First-principles data

According to DFT-r2SCAN, dissolved Ru in TaC (tantalum carbide) (Fm3̄m, no. 225) (chemical potentials bounded by the elemental phases or spontaneous vacancy formation, competing compounds not considered) (remark: this method missed its lab check) has an activation energy for Ta-vacancy-mediated diffusion at equilibrium under Ta-rich conditions, referenced to the most stable site of 7.11 eV, an equilibrium E_a for C-vacancy-assisted diffusion from the ground-state site, Ta-rich of 5.31 eV, an equilibrium E_a for Ta-vacancy-assisted diffusion from the ground-state site, C-rich of 6.48 eV and an activation energy for C-vacancy-mediated diffusion at equilibrium under C-rich conditions, referenced to the most stable site of 7.20 eV. At the DFT-r2SCAN level, a Zn atom (bonded to 4 O; to 5 O without the defect; 2.37 Å from the defect) at an O vacancy holding two H (charge 0; as two H on metals; the missing O was bonded to 1 In and 2 Zn; nearest metals Zn at 2.2 Å, In at 2.2 Å, Zn at 2.4 Å, In at 2.9 Å and Zn at 3.2 Å) in amorphous In-Ga-Zn oxide (In:Ga:Zn = 2:1:3) (remark: such values missed their lab check; a learned potential made the glass) shows a C_Q(⁶⁷Zn) of 55.8 MHz and an EFG tensor asymmetry of 0.56. At the LDA on r2SCAN+rVV10 geometries level, an unsupported (111) thin film of fluorite-structured CeO₂ (Fm-3m) with 5 cation layers (surface loading of 3 H₂O for every 51 Å² of each face) (remark: not checked against measurements) shows an energy relative to the bulk cubic (fluorite, Fm-3m) phase and free H2O at 0 K of 24.4 meV per cation. At the HSE06 on r2SCAN geometries level, Fd-3m Si_(1−x)Sb_x with x = 1.56% (7.7×10²⁰ substitutional Sb atoms per cm³) (regularly spaced neutral dopants, constrained to the pristine r2SCAN cell, no SO coupling) (remark: this method missed its lab check) shows a Fermi level position with respect to the valence band edge (E_F − E_v) of 1.343 eV, an optical (conductivity) effective mass of electrons of 0.349 m₀ and a ħω_p of 1.75 eV. At the DFT-HSE06 level, F on C's site in C (Fd-3m) (charge -1, spin 1, about C3v symmetry, nucleus: C with 4 C at 1.48 to 1.56 Å, 1.48 Å from the atom with the most spin, mean of 6 alike) shows a ¹³C hyperfine A-tensor eigenvalue closest to zero of -9.47 MHz, a ¹³C hyperfine tensor eigenvalue with the second-largest absolute value of -11.1 MHz, a largest-magnitude principal value of the ¹³C hyperfine tensor of -11.6 MHz and a part of the ¹³C hyperfine constant a_iso due to core-electron spin polarization of 1.19 MHz. At the ωB97M-V//ωB97X-D3(BJ) level, the gas-phase dissociative electron attachment e⁻ + Nb(NtBu)Br → Nb(NtBu) + Br⁻ (remark: not checked against measurements) shows a thermochemical threshold at 0 K of 0.86 eV. At the PBEsol + defect scattering theory level, interstitial Cl in TiSi2 (Fddd) (with a the shortest axis and c the longest) (remark: not checked against measurements; a host atom left its site as it relaxed) shows a direction-averaged residual resistivity per atomic percent in the dilute limit of 30.4 μΩ cm per at.%. At the RPBE//r2SCAN+rVV10 level, a full inhibitor layer of benzotriazole (bound by benzotriazole → C6H5N3*) on pristine Ru(0001) (supercell area 1.57 nm², surface density 1.9 molecules per nm²) (remark: r2SCAN+rVV10 missed its lab check on layers' densities and losses) shows an average reaction energy per molecule of -1.05 eV and an adsorption reaction energy of the weakest-bound molecule in the layer (negative = exothermic) of -0.46 eV. According to DFT-r2SCAN, cleavage on the (100) plane of SrTiO₃ (STO) (Pm3̄m, no. 221) (cubic perovskite structure, cut between atomic planes 1.95 Å apart, with Sr and O outermost on one side and Ti and O on the other) (remark: in r2SCAN the structure is unstable, or nearly so, even before it's strained) has a rigid decohesion energy at an opening of 1.4 Å of 2.147 J/m^2, a rigid decohesion energy at an opening of 1.9 Å of 2.467 J/m^2, a rigid decohesion energy at an opening of 2.6 Å of 2.666 J/m^2 and a rigid decohesion energy at an opening of 3.6 Å of 2.758 J/m^2. According to r2SCAN+rVV10, the ligand transfer F* + Al(CH3)3 → CH3* + AlF(CH3)2, which hands CH3 to a top Ga atom (originally bonded to 3 F and 2 O; already with 1 CH3 in place of as many F) on fluorinated β-Ga₂O₃ (010) surface with an F coverage of 11.6 nm⁻² (A = 1.37 nm² per surface cell) (remark: not checked against measurements; the surface is metastable, as it has a lower form) has a reaction energy from the separated reactants to the separated products of 0.54 eV and an energy of the separated products relative to the separated reactants, in the most stable surface configuration found of 0.35 eV. At the r2SCAN+rVV10 level, the removal of one surface atom as AlBr(g) on Al(110) surface carrying 2.2 adsorbed bromine atoms per nm², with no termination before adsorption (A = 0.90 nm² per surface cell) (remark: not checked against measurements; an upper bound) shows a ΔE_removal at the most favorable site found, with any ligands drawn from the surface of 2.61 eV. At the ωB97M(2)//PBE0-D3(BJ) level, the gas-phase reaction SiCl4(NMe3) → SiCl4 + NMe3 (remark: not checked against measurements; a ligand is only loosely held) shows a DH_298 (bond dissociation enthalpy) of 18.5 kJ mol⁻¹.